{"formula": "Fe4Co3PtNi2", "sg": "Amm2, no. 38", "case": "(0 1 0) facet, 5.4 Å film", "xc": "HSE06", "remark": "doubtful: it includes the strain energy of another functional's geometry", "E_surf [J m⁻²]": 1.91}
{"formula": "FeCo2Ni4", "sg": "R3m, no. 160", "case": "(11-20) facet, 6.1 Å film", "xc": "MACE-MPA-0 (machine-learned potential)", "E_surf [J m⁻²]": 2.54}
{"formula": "Ta2MoN3", "sg": "Pmc2_1, no. 26", "case": "(1 1 0) facet, 8.2 Å film", "xc": "optPBE-vdW", "remark": "doubtful: it includes the strain energy of another functional's geometry", "E_surf [J m⁻²]": 2.28}
{"formula": "SrHN", "sg": "Cmcm, no. 63", "case": "(1 0 0) facet, 12.9 Å film", "xc": "r2SCAN", "E_surf [J m⁻²]": 0.48}
{"formula": "YScAg4", "sg": "Cmmm, no. 65", "case": "(1 0 0) facet, 10.2 Å film", "xc": "HISS", "remark": "doubtful: it includes the strain energy of another functional's geometry", "E_surf [J m⁻²]": 1.11}
{"formula": "TiNb2Ru3", "sg": "P-3m1", "case": "(10-10) surface, 3.8 Å film", "xc": "vdW-DF3-opt2", "remark": "doubtful: it includes the strain energy of another functional's geometry", "E_surf [J m⁻²]": 2.67}
{"formula": "SrMgAg", "sg": "P4/nmm, no. 129", "case": "(1 0 0) facet, 4.5 Å film", "xc": "r2SCAN", "E_surf [J m⁻²]": 0.61}
{"formula": "TiAu2Al", "sg": "Fm-3m", "case": "(110) surface, 11.3 Å film", "xc": "PBEsol", "E_surf [J m⁻²]": 1.45}
{"formula": "HfZr2N", "sg": "R-3m", "case": "(11-20) surface, 6.4 Å film", "xc": "HSE06", "remark": "doubtful: it includes the strain energy of another functional's geometry", "E_surf [J m⁻²]": 2.03}
{"formula": "Sc2Zr3Zn2", "sg": "R3m, no. 160", "case": "(11-20) facet, 7.2 Å film", "xc": "SevenNet-l3i5 (machine-learned potential)", "E_surf [J m⁻²]": 0.86}
{"formula": "Sr6RhGa2", "sg": "P-62m, no. 189", "case": "(10-10) facet, 15.3 Å film", "xc": "PET-OMAD-S (machine-learned potential)", "E_surf [J m⁻²]": 0.41}
{"formula": "Mn3Fe5", "sg": "R-3m, no. 166", "case": "(11-20) facet, 6.1 Å film", "xc": "PBEsol", "remark": "doubtful", "E_surf [J m⁻²]": 3.25}